Computed values

Pb7S4Se3 (space group R3m) / AM05 (remark: doubtful: the gap is so narrow that the bands may be inverted) / directionally averaged hole effective mass (harmonic mean) 0.107 m_e
ZrSi4C5 (space group R3m) / DFT (PBE) / directionally averaged hole effective mass (harmonic mean) 0.363 m_e
Ni$_3$Cs$_2$P$_2$I$_2$ (space group Fmm2), at 0.5 GPa / DFT (PBEsol) (remark: doubtful) / directionally averaged hole effective mass (harmonic mean) 3.917 m_e
Na2LiS3 (space group Amm2), -1% biaxial strain in the (001) plane / DFT (PBEsol) / directionally averaged hole effective mass (harmonic mean) 0.889 m_e / ΔE vs. the undeformed cell 1.112 meV/atom / ⟨σ$_∥$⟩ (tension positive) -0.729 GPa
Ta$_2$YScO$_8$ (space group C2) / revPBE / directionally averaged hole effective mass (harmonic mean) 2.132 m_e
Sc$_2$BN$_3$ (space group P6$_3$mc) / BLYP (remark: doubtful) / directionally averaged hole effective mass (harmonic mean) 4.756 m_e
Al$_3$GaInN$_5$ (space group R3m), +2% biaxial strain in the (0001) plane / DFT (PBE) / directionally averaged hole effective mass (harmonic mean) 0.675 m_e / ΔE vs. the undeformed cell 10.83 meV/atom / ⟨σ$_∥$⟩ (tension positive) 7.193 GPa
Zn$_2$GeSiN$_4$ (space group Pc) / PBE+D3 / directionally averaged hole effective mass (harmonic mean) 1.075 m_e
TeMoO$_6$ (space group P4/mbm) / DFT-LDA (remark: doubtful: the gap is so narrow that the bands may be inverted) / directionally averaged hole effective mass (harmonic mean) 1.657 m_e
Zn$_4$HgS$_5$ (space group R3m) / PW91 / directionally averaged hole effective mass (harmonic mean) 0.481 m_e
GeSiO$_4$ (space group Cc), -0.8% biaxial strain in the (001) plane / DFT (PBE) (remark: doubtful) / directionally averaged hole effective mass (harmonic mean) 4.342 m_e
SnSi$_3$O$_8$ (space group Fmm2), on the lattice of GeSi3O8 / r2SCAN meta-GGA (remark: doubtful) / directionally averaged hole effective mass (harmonic mean) 2.101 m_e
ZnCdGeO$_4$ (space group Imma) / DFT (PBE) / directionally averaged hole effective mass (harmonic mean) 1.114 m_e
Al$_3$LaO$_6$ (space group P3m1) / r2SCAN meta-GGA (remark: doubtful) / directionally averaged hole effective mass (harmonic mean) 1.567 m_e
TaLiO$_3$ (space group Pm$\bar{3}$m) / r2SCAN meta-GGA (remark: doubtful) / directionally averaged hole effective mass (harmonic mean) 1.605 m_e
W$_2$InCuO$_8$ (space group C2/c), +4.5% shear strain between [001] and [010] / DFT (PBEsol) / directionally averaged hole effective mass (harmonic mean) 1.497 m_e / ΔE vs. the undeformed cell 4.784 meV/atom / shear stress 2.944 GPa
Ba2ZnWO6 (space group Fm-3m), +2.4% uniaxial strain along [110] / WC / directionally averaged hole effective mass (harmonic mean) 1.520 m_e / ΔE vs. the undeformed cell 3.980 meV/atom / σ (uniaxial, tension positive) 3.908 GPa
K$_4$Cl$_3$Br (space group R$\bar{3}$m), +2% biaxial strain in the (0001) plane / DFT (PBEsol) / directionally averaged hole effective mass (harmonic mean) 2.278 m_e / ΔE vs. the undeformed cell 1.894 meV/atom / ⟨σ$_∥$⟩ (tension positive) 0.472 GPa
BeSeO$_4$ (space group I$\bar{4}$), on the lattice of BeSO4 / LAK (remark: doubtful) / directionally averaged hole effective mass (harmonic mean) 2.565 m_e
TiZrO$_4$ (space group P$\bar{4}$m2), at 2 GPa / DFT (PBEsol) (remark: doubtful) / directionally averaged hole effective mass (harmonic mean) 1.566 m_e
Al$_2$Ga$_2$PAs$_3$ (space group P$\bar{4}$m2) / r2SCAN+D3(BJ)-ATM / directionally averaged hole effective mass (harmonic mean) 0.236 m_e
PbSb$_2$O$_6$ (space group R3) / r2SCAN+rVV10 (remark: doubtful) / directionally averaged hole effective mass (harmonic mean) 4.740 m_e
AlAuS$_2$ (space group P6$_3$/mmc) / DFT (PBE) / directionally averaged hole effective mass (harmonic mean) 0.640 m_e / G$_{Hill}$ 31.30 GPa / Young's modulus (Voigt–Reuss–Hill average) 82.82 GPa / single-crystal elastic constant C11 105.5 GPa / single-crystal elastic constant C12 35.25 GPa
Li$_8$GeO$_6$ (space group R$\bar{3}$), +0.8% biaxial strain in the (0001) plane / DFT (PBE) (remark: doubtful) / directionally averaged hole effective mass (harmonic mean) 1.364 m_e
Mg5Cd2O7 (space group I4/mmm), +3% biaxial strain in the (001) plane, other dimensions held / DFT (PBE) / directionally averaged hole effective mass (harmonic mean) 0.751 m_e / ΔE vs. the undeformed cell 17.55 meV/atom / ⟨σ$_∥$⟩ (tension positive) 8.062 GPa
C5Si (space group P3m1) / non-SCC DFTB+LJ (tight binding) / directionally averaged hole effective mass (harmonic mean) 0.531 m_e
AlInMgO$_4$ (space group R3m), +1% uniaxial strain along [1-100] / PBE+D3(BJ) (remark: doubtful) / directionally averaged hole effective mass (harmonic mean) 2.815 m_e
Mg$_2$SiGeO$_6$ (space group Cm) / r2SCAN meta-GGA / directionally averaged hole effective mass (harmonic mean) 2.794 m_e
BiSbTe$_3$, nanosheet / DFT (PBEsol) / directionally averaged hole effective mass (harmonic mean) 0.475 m_e
AlScLa$_2$S$_6$ (space group P4/mmm) / r2SCAN meta-GGA / directionally averaged hole effective mass (harmonic mean) 0.500 m_e
ZrSnBa$_2$O$_6$ (space group P4/mmm) / DFT (PBEsol) (remark: doubtful) / directionally averaged hole effective mass (harmonic mean) 1.334 m_e
SiO$_2$ (space group C2/c), -3% uniaxial strain along [010] / DFT (PBEsol) (remark: doubtful) / directionally averaged hole effective mass (harmonic mean) 3.102 m_e